First-principles data

When tetragonal Ti₃MoRuCo [P4mm] ((001) biaxial strain, ε∥ = +1%, ε⊥ = 0) is calculated with DFT (PBE), the mean distance to the nearest neighbour is 2.668 Å, the shortest distance from Mo to its first shell of neighbours is 2.696 Å and the longest distance from Mo to its first shell of neighbours is 2.723 Å.
We ran DFT (PBEsol) on orthorhombic Au₃Cu₃Sn₂ [Amm2] (uniaxial ε_[100] = +4.5%, ε⊥ = 0) and found that its mean distance to the nearest neighbour is 2.685 Å, its shortest distance from Sn to its first shell of neighbours is 2.763 Å and its longest distance from Sn to its first shell of neighbours is 3.128 Å.
When C [R-3m] (-3% biaxial strain in the (0001) plane, other dimensions held) is calculated with rev-vdW-DF2, the mean distance to the nearest neighbour is 1.381 Å, the shortest distance from C to its first shell of neighbours is 1.381 Å and the longest distance from C to its first shell of neighbours is 1.381 Å.
We ran DFT (PBEsol) on SrZn2As2 [P-3m1] (on the lattice of SrZn2P2) and found that its mean distance to the nearest neighbour is 2.557 Å and its mean distance from the As site to its 4 nearest neighbours is 2.470 Å.
When a sheet of PbS is calculated with DFT (PBEsol), the mean distance to the nearest neighbour is 2.663 Å, the height between the outermost atoms is 2.800 Å, the lattice constant a is 4.167 Å and the mean distance from the Pb site to its 3 nearest neighbours is 2.854 Å.
When hexagonal ordered Ta₀.₅Nb₀.₅N [P6̄m2] ([11̄00]–[0001] shear strain: +5.4%) is calculated with DFT (PBEsol), the mean distance to the nearest neighbour is 2.145 Å, the shortest distance from Ta to its first shell of neighbours is 2.140 Å and the longest distance from Ta to its first shell of neighbours is 2.251 Å.
We ran DFT (PBE) on rhombohedral ZrTi₂MoN₄ [R3m] ([0001]–[11̄00] shear strain: +3.38%) and found that its mean distance to the nearest neighbour is 2.142 Å, its shortest distance from Zr to its first shell of neighbours is 2.228 Å and its longest distance from Zr to its first shell of neighbours is 2.288 Å.
We ran DFT (PBE) on tetragonal Ga₃N₂As [I4̄m2] ((100) biaxial strain, ε∥ = -4.5%, ε⊥ = 0) and found that its mean distance to the nearest neighbour is 2.027 Å, its shortest distance from Ga to its first shell of neighbours is 1.950 Å and its longest distance from Ga to its first shell of neighbours is 2.001 Å.
We ran DFT (PBEsol) on a sheet of SnMoSe3S and found that its mean distance to the nearest neighbour is 2.494 Å, its height between the outermost atoms is 3.380 Å, its lattice constant a is 3.357 Å, its lattice constant b is 6.480 Å and its mean distance from the Sn site to its 6 nearest neighbours is 2.745 Å.
When monoclinic GeSi₅ [C2/m] (lattice fixed to that of SnSi₅) is calculated with DFT (PBEsol), the mean distance to the nearest neighbour is 2.419 Å and the mean distance from the Ge site to its 4 nearest neighbours is 2.460 Å.
We ran r2SCAN meta-GGA on wurtzite InSb ((0001) biaxial strain, ε∥ = +2%, ε⊥ = 0) and found that its mean distance to the nearest neighbour is 2.870 Å, its shortest distance from Sb to its first shell of neighbours is 2.870 Å and its longest distance from Sb to its first shell of neighbours is 2.880 Å.
We ran DFT-LDA on Pd8In2Se [P4/mmm] (+4.5% shear strain between [100] and [001]) and found that its mean distance to the nearest neighbour is 2.603 Å, its shortest distance from In to its first shell of neighbours is 2.720 Å and its longest distance from In to its first shell of neighbours is 2.856 Å.
When rhombohedral Cd₅Zn₂SSe₆ [R3m] ((101̄0) biaxial strain, ε∥ = +4.5%, ε⊥ = 0) is calculated with DFT (PBEsol), the mean distance to the nearest neighbour is 2.589 Å, the shortest distance from S to its first shell of neighbours is 2.594 Å and the longest distance from S to its first shell of neighbours is 2.626 Å.
When In2GaPSb2 [Imm2] (+5.4% shear strain between [100] and [001]) is calculated with DFT (PBE), the mean distance to the nearest neighbour is 2.585 Å, the shortest distance from In to its first shell of neighbours is 2.585 Å and the longest distance from In to its first shell of neighbours is 2.866 Å.
When tetragonal SrPbTi₂O₆ [I4̄2m] ((001) biaxial strain, ε∥ = +1%, ε⊥ = 0) is calculated with DFT (PBEsol), the mean distance to the nearest neighbour is 2.112 Å, the shortest distance from Sr to its first shell of neighbours is 2.687 Å and the longest distance from Sr to its first shell of neighbours is 2.874 Å.
We ran DFT (PBEsol) on monoclinic PbSi₄ [Cm] (lattice fixed to that of SnSi₄) and found that its mean distance to the nearest neighbour is 2.382 Å and its mean distance from the Pb site to its 4 nearest neighbours is 2.569 Å.
We ran DFT (PBE) on a two-dimensional (2D) nanosheet of Si and found that its mean distance to the nearest neighbour is 2.252 Å, its height between the outermost atoms is 0.000 Å, its lattice constant a is 3.901 Å and its mean distance from the Si site to its 3 nearest neighbours is 2.252 Å.
We ran DFT (PBEsol) on a sheet of In3GaS4 (-0.5% biaxial strain in its plane) and found that its mean distance to the nearest neighbour is 2.442 Å, its height between the outermost atoms is 5.168 Å and its longest distance from Ga to its first shell of neighbours is 2.627 Å.
When orthorhombic OsP₂ [Pnnm] (lattice fixed to that of OsAs₂) is calculated with DFT (PBE), the mean distance to the nearest neighbour is 2.471 Å and the mean distance from the P site to its 4 nearest neighbours is 2.489 Å.
When In4PAs2Sb [Pm] (+1.5% biaxial strain in the (001) plane, other dimensions held) is calculated with DFT (PBEsol), the mean distance to the nearest neighbour is 2.644 Å, the shortest distance from P to its first shell of neighbours is 2.571 Å and the longest distance from P to its first shell of neighbours is 2.647 Å.
When rhombohedral VBO₃ [R3̄c] (lattice fixed to that of AlBO₃) is calculated with DFT (PBEsol), the mean distance to the nearest neighbour is 1.478 Å and the mean distance from the V site to its 6 nearest neighbours is 1.941 Å.
We ran DFT (PBEsol) on tetragonal WSi₂ [P4/mmm] (lattice fixed to that of FeSi₂) and found that its mean distance to the nearest neighbour is 2.208 Å and its mean distance from the W site to its 8 nearest neighbours is 2.418 Å.
We ran r2SCAN meta-GGA on monoclinic ordered GeSe₀.₃₇₅Te₀.₆₂₅ [Cm] ((001) biaxial strain, ε∥ = +3%, ε⊥ = 0) and found that its mean distance to the nearest neighbour is 2.720 Å, its shortest distance from Se to its first shell of neighbours is 2.588 Å and its longest distance from Se to its first shell of neighbours is 3.417 Å.
When tetragonal ordered In₀.₂₅Sc₀.₇₅N [P4/mmm] (lattice fixed to that of YSc₃N₄) is calculated with DFT (PBE), the mean distance to the nearest neighbour is 2.262 Å and the mean distance from the In site to its 6 nearest neighbours is 2.344 Å.